With sX-LDA, we obtain for TiZr₃Se₈ (space group Cmmm) (+1.5% uniaxial strain parallel to [010]) a calculated energy band gap of 0.23 eV.

Calculations on Mg₂GeO₄ (magnesium orthogermanate) (space group I-42d) (+3% (001) biaxial strain, out-of-plane dimension fixed) with HSE06 yield a calculated energy band gap of 4.83 eV. In the lab, Mg2GeO4 (spinel, Fd-3m) shows an optical gap of 5.1 eV (film, spectroscopic ellipsometry).

Calculations on C₁₆H₄Br₄N₄ (space group P-1) with HSE06+D3 yield a calculated energy band gap of 2.27 eV.

With HSE12, we obtain for TlY₂CsTe₄ (space group P-6m2) (biaxially strained by -1.2% in the (0001) plane) a calculated energy band gap of 1.88 eV.

With SG4, we obtain for Sc₂La₈Sb₂SeS₃ (space group C2/m) (in the La₈Al₂Sb₂SeS₃ lattice) a calculated energy band gap of 0.00 eV.

With AM05, we obtain for Ga₄ZnHg₃Sr₂ (space group P-4m2) a calculated energy band gap of 0.00 eV.

With HSE06, we obtain for InWO₄ (space group P-3m1) (biaxially strained by -1% in the (10-10) plane) a calculated energy band gap of 5.02 eV.

Calculations on orthorhombic indium tungstate (biaxially strained by -1.5% in the (001) plane) with PBEsol yield a calculated energy band gap of 4.48 eV.